Relaxed structures from a DFT study of these cases:
- tetrakis(dimethylamido)hafnium adsorbed on a full inhibitor layer of bis(dimethylamino)dimethylsilane (bound by SiMe2(NMe2)2 + H* → SiC4H12N* + C2H7N; 1.9 per nm²) on a disordered RuO2 layer on Ru(0001), with 3.8 OH per nm² (a model of ruthenium's native oxide)
- the reaction O-H* + Hf(NMe2)4 → O-Hf(NMe2)3* + HNMe2 (Hf(NMe2)4 = tetrakis(dimethylamido)hafnium) at a full inhibitor layer of bis(dimethylamino)dimethylsilane (bound by SiMe2(NMe2)2 + H* → SiC4H12N* + C2H7N; 1.9 per nm²) on a disordered RuO2 layer on Ru(0001), with 3.8 OH per nm² (a model of ruthenium's native oxide)
- the reaction Hf(NMe2)4 → C8H23HfN4* + H* (by C-H scission; Hf(NMe2)4 = tetrakis(dimethylamido)hafnium) at a full inhibitor layer of bis(dimethylamino)dimethylsilane (bound by SiMe2(NMe2)2 + H* → SiC4H12N* + C2H7N; 1.9 per nm²) on a disordered RuO2 layer on Ru(0001), with 3.8 OH per nm² (a model of ruthenium's native oxide)
- the reaction O-[C4H12NSi]* + Hf(NMe2)4 → O-Hf(NMe2)3* + [C4H12NSi]NMe2 (Hf(NMe2)4 = tetrakis(dimethylamido)hafnium) at a full inhibitor layer of bis(dimethylamino)dimethylsilane (bound by SiMe2(NMe2)2 + H* → SiC4H12N* + C2H7N; 1.9 per nm²) on a disordered RuO2 layer on Ru(0001), with 3.8 OH per nm² (a model of ruthenium's native oxide)
- tetrakis(dimethylamido)hafnium adsorbed on a full inhibitor layer of bis(dimethylamino)dimethylsilane (bound by SiMe2(NMe2)2 + H* → SiC4H12N* + C2H7N; 1.9 per nm²), less one molecule per cell, on a disordered RuO2 layer on Ru(0001), with 3.8 OH per nm² (a model of ruthenium's native oxide)
- the reaction O-H* + Hf(NMe2)4 → O-Hf(NMe2)3* + HNMe2 (Hf(NMe2)4 = tetrakis(dimethylamido)hafnium) at a full inhibitor layer of bis(dimethylamino)dimethylsilane (bound by SiMe2(NMe2)2 + H* → SiC4H12N* + C2H7N; 1.9 per nm²), less one molecule per cell, on a disordered RuO2 layer on Ru(0001), with 3.8 OH per nm² (a model of ruthenium's native oxide)

They can include metastable forms and reference structures, such as a clean host or a free molecule. Learned potentials proposed many of the starting structures, and made any amorphous part.

A slab (C20H63HfN7O35Ru91Si3, net moment 0.3 μB), relaxed in r2SCAN+rVV10 with the first 25 atoms held:
220
Lattice="13.485 0 0 -6.7425 11.6784 0 0 0 30" pbc="T T F"
Ru 1.348 0.779 6
Ru 4.045 0.779 6
Ru 6.742 0.779 6
Ru 9.439 0.779 6
Ru 12.136 0.779 6
Ru 0 3.114 6
Ru 2.697 3.114 6
Ru 5.394 3.114 6
Ru 8.091 3.114 6
Ru 10.788 3.114 6
Ru -1.349 5.45 6
Ru 1.348 5.45 6
Ru 4.045 5.45 6
Ru 6.742 5.45 6
Ru 9.439 5.45 6
Ru -2.697 7.786 6
Ru 0 7.786 6
Ru 2.697 7.786 6
Ru 5.394 7.786 6
Ru 8.091 7.786 6
Ru -4.046 10.121 6
Ru -1.349 10.121 6
Ru 1.348 10.121 6
Ru 4.045 10.121 6
Ru 6.742 10.121 6
Ru 5.378 1.557 8.04
Ru -1.35 3.9 8.049
Ru 1.342 3.894 8.026
Ru 4.027 3.905 8.044
Ru 6.736 3.875 8.037
Ru 9.427 3.879 8.011
Ru -2.676 6.225 8.03
Ru -0.027 6.242 8.034
Ru 2.724 6.246 8.041
Ru 8.087 6.245 8.044
Ru -4.046 8.548 8.049
Ru -1.354 8.57 8.043
Ru 1.357 8.572 8.039
Ru 6.744 8.551 8.029
Ru -5.379 10.921 8.034
Ru -2.707 10.904 8.039
Ru 0.01 1.545 8.081
Ru 8.099 1.549 8.072
Ru 10.797 1.539 8.056
Ru 2.677 1.566 8.086
Ru 5.404 6.23 8.06
Ru 4.084 8.589 8.083
Ru -0.004 10.893 8.055
Ru 2.708 10.871 8.08
Ru 5.395 10.918 8.062
Ru 9.451 5.437 10.033
Ru 1.34 5.53 10.011
Ru 6.822 10.239 10.049
Ru 6.68 0.756 10.11
Ru 5.418 3.078 10.111
Ru 10.709 3.06 10.053
Ru -0.04 3.195 10.089
Ru 6.78 5.379 10.08
Ru 4.09 5.474 10.13
Ru -2.7 7.735 10.093
Ru -0.024 7.802 10.097
Ru 2.778 7.802 10.108
Ru 1.244 10.038 10.145
Ru -3.984 10.07 10.105
Ru -1.311 10.143 10.143
Ru 1.324 0.827 10.239
Ru 9.459 0.829 10.161
Ru 12.187 0.836 10.199
Ru 4.034 0.883 10.164
Ru 8.093 3.027 10.185
Ru 2.596 3.187 10.155
Ru -1.321 5.433 10.2
Ru 5.425 7.701 10.194
Ru 8.158 7.773 10.151
Ru 4.246 10.074 10.272
O 2.593 10.774 11.387
O 9.471 2.364 11.607
O -0.643 4.242 11.839
O -2.834 9.835 11.819
O 9.545 5.119 11.938
O 1.161 6.118 11.948
O 6.514 0.753 12.034
O 3.999 1.396 12.073
O 2.22 3.438 12.11
O 6.916 4.889 12.091
O 2.972 8.001 12.096
O 12.045 1.223 12.167
O 5.639 7.453 12.172
O 8.395 7.606 12.208
Ru 6.829 8.957 12.249
O 5.104 10.027 12.194
O 1.33 1.054 12.273
O 4.053 5.357 12.27
Ru 6.645 2.728 12.388
Ru 4.126 3.326 12.393
Ru 6.555 11.424 12.35
Ru -3.885 11.552 12.368
Ru -0.31 7.506 12.631
Ru -3.038 7.996 12.649
Ru 1.648 9.4 12.652
Ru -0.882 10.472 12.732
Ru -2.149 5.444 12.767
O -5.386 10.293 12.903
Ru 0.901 4.615 13.151
Ru 2.606 6.426 13.249
Ru 8.245 5.789 13.267
Ru 5.727 5.868 13.335
O -1.456 8.72 13.542
Ru 9.086 2.888 13.567
O 10.918 3.692 13.569
O 5.462 3.789 13.684
O 0.694 10.646 13.708
O -0.524 5.862 13.784
O 1.225 7.854 13.812
H 7.552 0.91 13.915
O -3.424 6.496 13.866
O -2.452 11.219 13.868
Ru 11.876 2.013 14.003
H 3.987 9.748 13.959
O 7.416 1.869 14.082
O 10.086 1.438 14.226
O 0.218 3.071 14.338
O 12.767 0.189 14.378
O 4.223 6.823 14.439
O 8.388 4.276 14.525
O 2.212 4.981 14.484
O 7.021 6.598 14.534
H 5.323 11.241 14.604
H 2.481 9.675 14.928
C 3.57 9.58 14.959
H 6.453 9.172 15.074
H 3.75 2.089 15.411
H 5.478 1.868 15.542
H -4.946 11.174 15.466
Si -2.473 11.375 15.532
H 3.896 10.391 15.621
Si 4.035 7.917 15.683
H -4.178 9.629 15.736
C 4.52 1.496 15.914
H 10.803 4.281 15.854
Si 0.048 3.273 15.968
H -0.523 8.492 15.964
C -4.133 10.687 16.01
N 11.894 2.482 16.089
H -0.77 5.63 16.1
H 6.537 5.586 16.239
H 1.74 7.312 16.229
H -2.268 8.615 16.178
C 6.528 8.986 16.15
H 0.863 10.43 16.205
H 7.494 8.501 16.319
N -1.236 10.451 16.278
H 6.89 0.352 16.374
H 9.843 2.894 16.388
C 10.804 3.4 16.488
C -1.314 9.022 16.511
H 1.433 1.302 16.58
H 0.893 5.439 16.639
N 5.45 8.149 16.614
H 12.612 0.576 16.664
H 10.844 0.78 16.728
C -0.093 4.98 16.652
H 9.078 5.534 16.657
H 9.242 7.286 16.685
H 6.544 9.962 16.66
C 0.047 10.99 16.675
C 2.672 7.333 16.797
C 11.807 1.263 16.913
C 1.282 2.315 16.949
H 2.237 2.841 16.892
H 4.464 1.709 16.985
O 6.348 5.056 17.027
H -4.329 10.764 17.083
H 2.859 6.331 17.188
C 9.421 6.372 17.273
H -2.972 6.281 17.394
H 10.928 3.7 17.53
H 2.536 8.02 17.638
H -1.198 8.796 17.581
H 7.085 2.182 17.739
H -0.426 4.919 17.694
H 8.721 1.51 17.815
H 0.179 10.927 17.766
H 11.868 1.524 17.974
H 0.988 2.268 18.002
H 4.129 4.527 18.005
C 5.504 7.903 18.031
H 4.788 7.13 18.304
H 6.509 7.565 18.323
C 7.936 2.012 18.403
N 8.733 6.41 18.549
H 5.283 8.806 18.626
Hf 7.25 4.957 18.745
H -4.521 8.497 18.761
H 3.499 3.141 18.937
N 8.4 3.261 18.964
C 4.103 4.058 18.989
H 7.616 1.297 19.179
H 10.329 2.479 19.314
C -4.352 7.558 19.317
N 5.44 3.758 19.421
H -3.278 7.536 19.563
H 3.586 4.724 19.701
C 9.55 3.078 19.812
H 9.995 4.041 20.076
H 8.567 7.611 20.249
H 4.817 6.724 20.28
H 4.955 1.969 20.386
C 5.464 2.922 20.587
N 6.661 5.79 20.634
H 9.304 2.544 20.746
H 6.492 2.713 20.888
C 5.468 6.436 21.103
H 4.935 3.387 21.436
H 8.405 4.901 21.407
C 7.492 5.396 21.747
H 5.706 7.342 21.68
H 4.889 5.78 21.779
H 7.791 6.269 22.347
H 6.967 4.707 22.431

A slab (C20H63HfN7O35Ru91Si3, net moment 0.9 μB), relaxed in r2SCAN+rVV10 with the first 25 atoms held:
220
Lattice="13.485 0 0 -6.7425 11.6784 0 0 0 30" pbc="T T F"
Ru 1.348 0.779 6
Ru 4.045 0.779 6
Ru 6.742 0.779 6
Ru 9.439 0.779 6
Ru 12.136 0.779 6
Ru 0 3.114 6
Ru 2.697 3.114 6
Ru 5.394 3.114 6
Ru 8.091 3.114 6
Ru 10.788 3.114 6
Ru -1.349 5.45 6
Ru 1.348 5.45 6
Ru 4.045 5.45 6
Ru 6.742 5.45 6
Ru 9.439 5.45 6
Ru -2.697 7.786 6
Ru 0 7.786 6
Ru 2.697 7.786 6
Ru 5.394 7.786 6
Ru 8.091 7.786 6
Ru -4.046 10.121 6
Ru -1.349 10.121 6
Ru 1.348 10.121 6
Ru 4.045 10.121 6
Ru 6.742 10.121 6
Ru 5.379 1.552 8.039
Ru -1.355 3.896 8.049
Ru 1.34 3.893 8.023
Ru 4.025 3.907 8.039
Ru 6.74 3.868 8.045
Ru 9.428 3.874 8.013
Ru -2.672 6.226 8.029
Ru -0.024 6.242 8.031
Ru 2.727 6.248 8.039
Ru 8.086 6.246 8.041
Ru -4.045 8.545 8.046
Ru 6.743 8.549 8.025
Ru -1.351 8.572 8.046
Ru 1.358 8.572 8.038
Ru -5.38 10.92 8.032
Ru -2.705 10.899 8.038
Ru 0.007 1.542 8.076
Ru 10.792 1.539 8.06
Ru 2.673 1.564 8.082
Ru 8.097 1.556 8.085
Ru 5.405 6.232 8.057
Ru 4.083 8.589 8.085
Ru -0.002 10.894 8.055
Ru 2.708 10.882 8.098
Ru 5.393 10.916 8.058
Ru 9.457 5.432 10.025
Ru 1.347 5.527 10.005
Ru 6.82 10.236 10.045
Ru 6.666 0.749 10.128
Ru 5.404 3.074 10.098
Ru 10.709 3.057 10.064
Ru -0.038 3.194 10.085
Ru 2.603 3.185 10.141
Ru 6.782 5.373 10.077
Ru 4.093 5.467 10.125
Ru -2.696 7.734 10.095
Ru -0.015 7.798 10.099
Ru 2.78 7.801 10.115
Ru 8.161 7.773 10.149
Ru 1.245 10.04 10.142
Ru -3.993 10.07 10.097
Ru 1.313 0.825 10.231
Ru 9.453 0.83 10.184
Ru 12.18 0.846 10.204
Ru 4.022 0.876 10.153
Ru 8.099 3.053 10.197
Ru -1.315 5.439 10.193
Ru 5.425 7.696 10.198
Ru -1.307 10.138 10.154
Ru 4.241 10.068 10.272
O 2.591 10.778 11.392
O 9.52 2.443 11.715
O -0.639 4.23 11.826
O -2.796 9.854 11.795
O 9.603 5.101 11.93
O 1.193 6.109 11.935
O 6.389 0.696 12.055
O 3.971 1.358 12.071
O 2.243 3.424 12.096
O 6.956 4.82 12.062
O 3 7.991 12.105
O 12.032 1.218 12.154
O 5.649 7.417 12.17
O 8.39 7.619 12.194
Ru 6.81 8.942 12.238
O 5.08 10.012 12.198
O 1.308 1.045 12.266
O 4.082 5.309 12.264
Ru 6.526 11.419 12.33
Ru 6.604 2.639 12.35
Ru 4.14 3.274 12.405
Ru -3.92 11.524 12.35
Ru -0.266 7.509 12.628
Ru -3.043 8.013 12.63
Ru 1.663 9.378 12.643
Ru -2.113 5.465 12.747
Ru -0.875 10.47 12.767
O -5.416 10.278 12.888
Ru 0.919 4.598 13.125
Ru 8.286 5.752 13.216
Ru 2.643 6.395 13.244
Ru 5.771 5.81 13.309
O -1.448 8.693 13.526
Ru 9.484 2.69 13.672
O 5.509 3.713 13.691
O -0.475 5.874 13.75
O 0.722 10.606 13.73
H 7.742 0.792 13.776
O 11.082 3.845 13.813
O -3.407 6.508 13.835
O 1.275 7.835 13.815
O 7.69 1.763 13.903
O -2.537 11.14 13.874
Ru 11.895 2.009 14.048
O 8.401 4.096 14.188
H 4.238 9.712 14.197
O 10.23 1.106 14.304
O 0.219 3.07 14.342
O 12.855 0.211 14.351
O 4.262 6.751 14.421
O 2.229 4.953 14.468
O 7.076 6.535 14.491
H 5.432 11.276 14.663
H 2.714 9.682 15.09
C 3.791 9.505 15.175
H 5.561 1.687 15.286
H 3.872 2.142 15.383
H -5.08 11.613 15.417
Si -2.611 11.391 15.522
H -4.609 9.959 15.732
C 4.626 1.474 15.81
Si 4.116 7.76 15.753
Si -0.013 3.444 15.942
H 6.385 9.484 15.888
H 4.152 10.227 15.913
H 7.37 2.882 15.991
H -1.37 5.54 15.976
H -1.057 8.312 15.994
C -4.372 10.997 15.978
N 11.987 2.405 16.146
H 10.543 3.948 16.085
H 7.488 8.121 16.076
H -2.782 8.639 16.139
H 1.751 7.394 16.236
H 0.555 10.175 16.181
H 0.338 5.841 16.277
N -1.545 10.336 16.354
C -0.481 5.151 16.469
C 6.645 8.647 16.54
C -1.801 8.918 16.526
H -0.372 0.662 16.618
H 9.936 2.364 16.608
H 8.62 5.221 16.65
H 6.7 0.097 16.652
H 1.709 1.827 16.744
C 10.774 3.06 16.665
N 5.509 7.777 16.744
H 11.349 0.506 16.776
H 2.24 3.507 16.783
C 2.676 7.14 16.757
C -0.208 10.703 16.77
C 12.203 1.169 16.925
H 4.772 1.745 16.857
O 7.634 2.847 16.914
H 2.692 6.058 16.896
C 1.395 2.842 16.98
H 6.419 5.875 17.04
H -4.55 11.139 17.048
H 10.121 5.813 17.398
C 9.032 5.71 17.534
H 6.986 9.063 17.499
H -0.659 5.126 17.55
C 5.807 6.62 17.565
H 8.632 6.734 17.576
H -1.763 8.645 17.591
H 10.902 3.343 17.715
H 2.661 7.627 17.735
H -0.055 10.442 17.826
H 8.584 0.313 17.939
H 4.878 6.146 17.884
H 12.261 1.417 17.99
H 1.156 2.902 18.046
H 6.357 6.926 18.464
H 3.699 2.794 18.61
H 10.183 0.107 18.668
N 8.723 4.974 18.748
Hf 7.746 3.133 18.826
C 9.135 0.363 18.88
H 4.743 0.573 18.939
H 4.685 4.244 18.861
N 5.689 2.434 19.157
C 4.499 3.232 19.222
N 9.021 1.678 19.475
H 2.006 11.252 19.545
H 6.378 0.508 19.62
C 5.452 1.087 19.608
H -3.079 5.763 19.75
C 9.315 5.666 19.873
H 8.923 6.692 19.974
H 10.999 1.752 20.222
H 4.108 3.298 20.252
H 6.553 5.639 20.394
H 5.014 1.063 20.619
C 9.956 1.854 20.563
H 9.126 5.139 20.809
N 7.116 3.689 20.898
H 9.848 2.844 21.013
C 6.45 4.926 21.212
H 9.808 1.107 21.359
H 5.378 4.775 21.418
H 7.431 1.787 21.707
C 6.968 2.739 21.968
H 6.877 5.38 22.119
H 5.907 2.557 22.212
H 7.438 3.114 22.89

A slab (C20H63HfN7O35Ru91Si3, net moment 2.8 μB), relaxed in r2SCAN+rVV10 with the first 25 atoms held:
220
Lattice="13.485 0 0 -6.7425 11.6784 0 0 0 30" pbc="T T F"
Ru 1.348 0.779 6
Ru 4.045 0.779 6
Ru 6.742 0.779 6
Ru 9.439 0.779 6
Ru 12.136 0.779 6
Ru 0 3.114 6
Ru 2.697 3.114 6
Ru 5.394 3.114 6
Ru 8.091 3.114 6
Ru 10.788 3.114 6
Ru -1.349 5.45 6
Ru 1.348 5.45 6
Ru 4.045 5.45 6
Ru 6.742 5.45 6
Ru 9.439 5.45 6
Ru -2.697 7.786 6
Ru 0 7.786 6
Ru 2.697 7.786 6
Ru 5.394 7.786 6
Ru 8.091 7.786 6
Ru -4.046 10.121 6
Ru -1.349 10.121 6
Ru 1.348 10.121 6
Ru 4.045 10.121 6
Ru 6.742 10.121 6
Ru 10.792 1.54 8.046
Ru 5.385 1.557 8.022
Ru -1.346 3.9 8.04
Ru 1.336 3.897 8.019
Ru 4.026 3.914 8.042
Ru 9.428 3.895 8.011
Ru -0.027 6.24 8.024
Ru 2.731 6.245 8.047
Ru -4.044 8.545 8.041
Ru -1.354 8.57 8.039
Ru 1.361 8.573 8.029
Ru 6.745 8.552 8.028
Ru -5.377 10.921 8.028
Ru -2.71 10.894 8.04
Ru 0.011 1.538 8.079
Ru 2.663 1.561 8.073
Ru 8.09 1.551 8.067
Ru 6.743 3.884 8.055
Ru -2.69 6.219 8.051
Ru 5.408 6.214 8.088
Ru 8.081 6.23 8.075
Ru 4.082 8.588 8.074
Ru -0.006 10.898 8.059
Ru 2.707 10.873 8.083
Ru 5.39 10.925 8.058
Ru 10.718 3.061 10.035
Ru 1.346 5.531 10.004
Ru 6.812 10.258 10.041
Ru 6.663 0.767 10.114
Ru 4.025 0.89 10.121
Ru 5.381 3.081 10.081
Ru -0.039 3.202 10.08
Ru 2.589 3.185 10.118
Ru 9.422 5.399 10.097
Ru -2.691 7.743 10.104
Ru -0.011 7.803 10.076
Ru 2.775 7.812 10.103
Ru 8.157 7.769 10.137
Ru 1.245 10.041 10.132
Ru -3.995 10.06 10.112
Ru -1.31 10.13 10.145
Ru 9.451 0.838 10.156
Ru 12.177 0.855 10.203
Ru 8.138 3.043 10.17
Ru -1.309 5.416 10.185
Ru 6.767 5.372 10.156
Ru 4.094 5.468 10.175
Ru 5.424 7.704 10.183
Ru 1.305 0.84 10.283
Ru 4.239 10.081 10.265
O 2.58 10.793 11.381
O 9.536 2.368 11.595
O -0.58 4.238 11.829
O -2.797 9.952 11.816
O 1.239 6.15 11.937
O 6.39 0.748 12.017
O 3.967 1.381 12.011
O 2.22 3.521 12.087
O 9.428 4.957 12.064
O 5.642 7.448 12.123
O 2.964 8.076 12.082
O 12.031 1.289 12.174
O 8.368 7.624 12.159
Ru 6.793 8.98 12.233
O 5.076 10.055 12.196
O 1.286 1.127 12.295
Ru 6.516 11.473 12.328
Ru -3.939 11.57 12.321
Ru 6.637 2.817 12.361
Ru 4.101 3.32 12.367
O 6.792 4.935 12.353
O 4.144 5.351 12.484
Ru -0.252 7.547 12.553
Ru -3.061 8.077 12.599
Ru -2.15 5.467 12.691
Ru 1.634 9.461 12.652
Ru -0.893 10.613 12.777
O -5.437 10.34 12.871
Ru 0.938 4.672 13.142
Ru 2.636 6.505 13.288
Ru 8.22 5.905 13.355
O -1.431 8.742 13.438
Ru 9.193 3.07 13.479
O 7.741 1.941 13.646
Ru 5.755 6.136 13.572
O 11.048 3.811 13.688
O -0.53 5.93 13.668
O 5.231 2.938 13.772
O -3.374 6.526 13.77
O 1.226 7.892 13.792
O 0.613 10.574 13.783
H 3.788 10.004 14.02
O -2.509 11.284 13.979
Ru 11.961 2.079 14.059
H -4.425 8.975 14.156
O 12.721 0.187 14.344
O 10.157 1.636 14.309
O 0.32 3.138 14.374
O 2.207 5.106 14.534
O 7.19 7.045 14.509
O 4.171 7.137 14.514
H 5.233 11.276 14.527
H 5.479 4.084 14.799
O 8.441 4.377 14.758
C 3.408 9.87 15.043
H -3.123 8.222 15.149
C -3.87 9.005 15.104
H 2.334 10.067 15.061
H 1.475 0.071 15.217
H 6.744 2.478 15.153
O 5.81 4.923 15.213
H 6.357 9.072 15.277
Si -3.11 10.658 15.4
H -0.786 9.066 15.547
H 7.084 0.322 15.736
H 3.839 10.663 15.667
H 4.919 1.273 15.825
H -1.324 5.637 15.825
Si 3.795 8.18 15.759
H -4.631 8.747 15.843
C 2.306 0.159 15.924
H 2.642 1.193 15.911
Si 0.072 3.559 15.953
H -3.338 5.945 15.952
H 1.425 7.763 16.038
H 8.515 1.295 16.056
H 10.584 3.916 16.071
N 6.693 2.356 16.169
N -1.373 2.462 16.157
H 0.369 5.951 16.158
H 4.668 2.97 16.256
C 6.209 9.213 16.349
C 7.486 1.121 16.363
C -0.458 5.275 16.368
C 5.271 2.088 16.454
H 6.023 10.28 16.539
H -0.228 0.734 16.59
H 2.384 3.37 16.634
C -0.878 9.464 16.557
N -1.925 10.465 16.642
C 10.913 3.107 16.714
Hf 7.328 4.606 16.725
H 4.138 5.084 16.699
C 2.287 7.63 16.693
H 10.112 2.375 16.802
N 5.129 8.377 16.846
H 7.148 8.947 16.836
H 0.095 9.894 16.833
H 11.51 0.573 16.855
C 12.368 1.243 16.945
C -3.542 6.339 16.947
H -4.826 11.595 16.917
H 2.317 6.591 17.013
H -3.22 7.386 16.967
C 1.44 3.142 17.132
H -1.069 8.621 17.24
N 8.543 6.221 17.266
H 7.456 0.809 17.402
H -0.659 5.316 17.444
H 5.145 1.819 17.501
H 1.475 2.114 17.48
H 2.131 8.266 17.569
H 11.14 3.495 17.708
H -2.886 5.824 17.665
C 4.336 5.047 17.769
H 12.49 1.509 18.002
H 1.363 3.804 17.998
C -2.114 10.913 18.004
H 3.862 0.006 18.067
N 5.751 5.006 18.051
H 8.594 8.135 18.139
H 3.828 4.171 18.203
H 3.878 5.926 18.239
C 4.84 8.705 18.232
C 8.211 7.123 18.346
N 8.186 3.545 18.445
H 4.421 9.722 18.352
H -1.183 11.329 18.413
H 7.134 7.18 18.481
H 6.553 2.23 18.683
H 4.136 7.997 18.668
H -2.41 10.081 18.663
H 5.759 8.672 18.825
H 9.84 4.785 18.871
C 7.478 2.515 19.173
H 8.102 1.617 19.31
C 9.247 3.994 19.314
H 8.668 6.817 19.304
C 5.913 5.185 19.479
H 9.918 3.162 19.586
H 6.958 5.193 19.775
H 5.455 6.131 19.807
H 5.404 4.384 20.039
H 7.221 2.86 20.186
H 8.847 4.372 20.271

A slab (C18H56HfN6O35Ru91Si3, net moment 2.7 μB), relaxed in r2SCAN+rVV10 with the first 25 atoms held:
210
Lattice="13.485 0 0 -6.7425 11.6784 0 0 0 30" pbc="T T F"
Ru 1.348 0.779 6
Ru 4.045 0.779 6
Ru 6.742 0.779 6
Ru 9.439 0.779 6
Ru 12.136 0.779 6
Ru 0 3.114 6
Ru 2.697 3.114 6
Ru 5.394 3.114 6
Ru 8.091 3.114 6
Ru 10.788 3.114 6
Ru -1.349 5.45 6
Ru 1.348 5.45 6
Ru 4.045 5.45 6
Ru 6.742 5.45 6
Ru 9.439 5.45 6
Ru -2.697 7.786 6
Ru 0 7.786 6
Ru 2.697 7.786 6
Ru 5.394 7.786 6
Ru 8.091 7.786 6
Ru -4.046 10.121 6
Ru -1.349 10.121 6
Ru 1.348 10.121 6
Ru 4.045 10.121 6
Ru 6.742 10.121 6
Ru 5.386 1.559 8.026
Ru -1.349 3.901 8.046
Ru 1.336 3.895 8.021
Ru 4.029 3.909 8.043
Ru 9.428 3.889 8.009
Ru -2.684 6.221 8.043
Ru -0.029 6.24 8.029
Ru 2.73 6.243 8.043
Ru -4.045 8.543 8.042
Ru -1.352 8.57 8.039
Ru 1.36 8.572 8.03
Ru 6.747 8.554 8.028
Ru -5.377 10.922 8.029
Ru -2.708 10.893 8.038
Ru 0.011 1.54 8.084
Ru 10.792 1.54 8.053
Ru 2.662 1.562 8.072
Ru 8.092 1.553 8.069
Ru 6.742 3.883 8.053
Ru 5.408 6.215 8.084
Ru 8.077 6.236 8.066
Ru 4.081 8.591 8.069
Ru -0.005 10.898 8.058
Ru 2.708 10.876 8.086
Ru 5.392 10.924 8.057
Ru 10.713 3.066 10.046
Ru 1.347 5.527 10.003
Ru 6.817 10.255 10.041
Ru 6.67 0.764 10.114
Ru 4.026 0.882 10.113
Ru 5.393 3.079 10.093
Ru -0.04 3.201 10.087
Ru 2.589 3.182 10.122
Ru 6.767 5.365 10.148
Ru 9.433 5.424 10.061
Ru -2.692 7.745 10.096
Ru -0.01 7.802 10.084
Ru 2.78 7.807 10.095
Ru 8.162 7.776 10.144
Ru 1.248 10.039 10.131
Ru -3.987 10.062 10.109
Ru -1.305 10.128 10.142
Ru 9.45 0.842 10.164
Ru 12.177 0.851 10.203
Ru 8.121 3.048 10.17
Ru -1.312 5.423 10.199
Ru 4.096 5.463 10.166
Ru 5.428 7.706 10.175
Ru 1.308 0.838 10.293
Ru 4.244 10.079 10.264
O 2.59 10.785 11.381
O 9.495 2.39 11.615
O -0.603 4.243 11.844
O -2.787 9.909 11.809
O 1.226 6.13 11.935
O 6.41 0.715 12.026
O 3.971 1.346 12.001
O 9.489 5.071 11.981
O 2.231 3.509 12.089
O 5.683 7.429 12.107
O 2.985 8.047 12.071
O 12.049 1.279 12.169
O 8.388 7.631 12.192
Ru 6.809 8.972 12.231
O 5.091 10.043 12.196
O 1.306 1.113 12.311
O 6.806 4.882 12.327
Ru -3.934 11.535 12.322
Ru 6.539 11.462 12.334
Ru 6.643 2.729 12.421
Ru 4.112 3.278 12.372
O 4.16 5.326 12.428
Ru -0.256 7.532 12.578
Ru -3.041 8.052 12.615
Ru 1.658 9.434 12.64
Ru -2.144 5.461 12.734
Ru -0.857 10.585 12.781
O -5.422 10.313 12.904
Ru 0.941 4.659 13.153
Ru 8.247 5.865 13.313
Ru 2.645 6.478 13.259
Ru 9.139 2.984 13.54
Ru 5.747 6.084 13.519
O -1.427 8.73 13.472
O 10.998 3.782 13.688
O -0.511 5.911 13.708
O 7.703 1.865 13.758
O 5.209 2.834 13.792
O -3.392 6.529 13.819
O 1.254 7.87 13.789
O 0.659 10.555 13.772
O -2.466 11.271 13.921
Ru 11.95 2.053 14.048
H 3.845 9.966 14.109
O 12.757 0.177 14.347
O 10.18 1.536 14.26
O 0.284 3.153 14.404
O 4.195 7.103 14.447
O 2.22 5.086 14.525
H 5.28 11.259 14.552
O 8.397 4.383 14.709
O 7.217 6.815 14.729
H -4.542 9.034 14.732
H 5.393 3.962 14.781
O 5.624 4.867 15.131
C 3.465 9.797 15.126
H 2.392 10 15.137
H 1.764 0.504 15.211
H 6.428 9.058 15.316
H -3.023 8.362 15.366
Si -2.943 10.838 15.447
C -3.751 9.165 15.477
H -0.604 9.268 15.575
H 6.557 2.402 15.674
Si 3.852 8.074 15.747
H -1.516 5.602 15.791
H 3.905 10.556 15.784
C 2.582 0.466 15.937
H 3.057 1.449 15.954
Si -0.026 3.587 15.969
H 1.517 7.509 16.038
H 10.493 3.8 16.099
N 12.075 2.414 16.162
H 0.142 5.996 16.214
Hf 7.3 5.296 16.324
H 9.889 5.682 16.252
C -0.659 5.273 16.369
C 6.288 9.078 16.399
H -4.228 9.025 16.452
H -0.166 0.743 16.557
H 7.574 1.323 16.614
H 10.049 2.181 16.629
C -0.677 9.721 16.563
N -1.63 10.819 16.577
C 6.924 2.208 16.679
C 10.815 2.953 16.692
H 2.257 3.626 16.721
H 4.119 4.779 16.681
C 2.382 7.454 16.699
H 6.079 10.115 16.704
H 11.589 0.486 16.847
N 5.227 8.165 16.804
H 7.238 8.771 16.841
H 0.323 10.08 16.837
H 2.149 0.258 16.919
C 12.41 1.202 16.933
H 2.484 6.428 17.049
H -3.096 7.111 17.124
C 1.337 3.259 17.179
N 7.626 3.342 17.232
C 9.829 6.173 17.231
H 6.074 1.933 17.319
H -0.955 8.929 17.28
H -0.912 5.281 17.435
H 1.488 2.221 17.454
N 8.453 6.401 17.629
H 2.184 8.106 17.554
H 10.942 3.256 17.736
C 4.462 4.569 17.691
H 4.442 3.476 17.847
H 4.292 0.529 17.931
N 5.787 5.096 17.911
C -1.815 11.322 17.922
H 12.534 1.463 17.99
H -3.116 5.548 17.959
H 1.157 3.845 18.084
C 4.915 8.334 18.216
H 3.754 4.992 18.417
H 4.423 9.3 18.432
H -0.847 11.599 18.36
H 8.815 2.142 18.471
C 8.172 3.031 18.523
H 4.265 7.535 18.569
H -4.601 8.24 18.574
H -2.266 10.569 18.593
C 8.434 7.256 18.784
H 5.832 8.311 18.806
H 8.752 3.866 18.918
H 7.421 7.419 19.142
H 7.378 2.786 19.247
C 6.057 5.101 19.327
H 7.099 5.312 19.539
H 9.018 6.822 19.615
H 5.795 4.135 19.786
H 5.436 5.857 19.83
